r2SCAN+rVV10 predicts that tetragonal CdMnI4 in I-4 has a largest local moment of 4.42 μB, a net magnetization of 0.00 T and an energetic preference for ferromagnetism over the lowest-lying alternative ordering of -1 meV per magnetic atom.
r²SCAN gives rhombohedral Sc2Ni2GeTe in R3m a cell volume per atom of 18 Å³/atom.
r²SCAN gives PdPtCu2 in Fm-3m an ε_d of occupied Cu states of -2.11 eV.
r²SCAN gives tetragonal manganese monoxide in I-4m2 a ΔH_f of -1.9 eV atom⁻¹. As measured, MnO (manganosite, Fm-3m) has a formation enthalpy of -92 kcal/mol (298 K).
HSE06+D3 gives rhombohedral sodium zirconium chloride in R-3 a calculated minimum direct band gap of 4.95 eV, a density of 2.60 g/cm3 and an E_hull (compound itself excluded from the hull) of -19 meV per atom. Measurements on Na2ZrCl6 (P-3m1) find a density of 2.43 g/cm³ (298 K).
r2SCAN+rVV10 predicts that hexagonal CsNa2Bi in P6_3/mmc has a cell volume per atom of 35 Å³/atom.
HSE06 predicts that monoclinic Rb2SrPtO4 in P2/c has a calculated minimum direct band gap of 2.87 eV.
r²SCAN predicts that monoclinic CsSn in C2/c has a calculated band gap of 1.3 eV.
PBE gives GeTa2O6 in Cc a total magnetic moment per atom of 0.0 μB per atom.
HSE06 gives CsInCl2F2 in P4/mmm a ΔH_f of -2.2 eV atom⁻¹.
r²SCAN predicts that alpha-ThSi2-type LaSi2 in I41/amd (no spin) has a compression modulus of 82 GPa.
r²SCAN gives In4AsP3 in I-42m a calculated minimum direct band gap of 0.78 eV.
r2SCAN+rVV10 gives orthorhombic MoO2Cl2·H2O in Pmn2_1 a total magnetic moment per atom of 0.0 μB per atom.
r²SCAN predicts that orthorhombic TlBa2BiTe4 in Cmmm has a total magnetic moment per atom of 0.0 μB per atom.
PBE predicts that orthorhombic RhPd3Pt2Si3 in Amm2 has a compression modulus of 192 GPa.
r²SCAN predicts that MnO2 in I41/amd has a density of 4.76 g/cm3. In experiments on MnO2 (pyrolusite, rutile type, P42/mnm), the density is 5.234 g/cm³ (298 K, X-ray density).
r²SCAN gives YNi4Al in Cmmm a density of 7.02 g/cm3, an E_hull (compound itself excluded from the hull) of -29 meV per atom, a crystal binding energy relative to isolated atoms of 4.88 eV atom⁻¹ and a DOS at E_F of 0.48 per eV per atom.
r²SCAN predicts that monoclinic Li2MgNi3O6 in C2/m has a largest local moment of 1.62 μB, a net magnetization of 0.00 T and an energetic preference for ferromagnetism over the lowest-lying alternative ordering of -3.7 meV per magnetic atom.
r²SCAN predicts that orthorhombic Th4C2Cl5 in Immm has a total magnetic moment per atom of 0.0 μB per atom.
HSEsol gives trigonal CuScS2 in P3m1 a total magnetic moment per atom of 0.0 μB per atom.
PBE predicts that tetragonal Na4OBr2 in I4/mmm has a compression modulus of 25 GPa.
r²SCAN gives VNi4Be in P4/nmm a compression modulus of 226 GPa.
r²SCAN predicts that trigonal Sc3Al2N4 in P-3m1 has a G-modulus of 122 GPa and a modulus of elasticity of 300 GPa.
r2SCAN+rVV10 gives monoclinic copper hydroxide fluoride in P2_1 a total magnetic moment per atom of 0.0 μB per atom.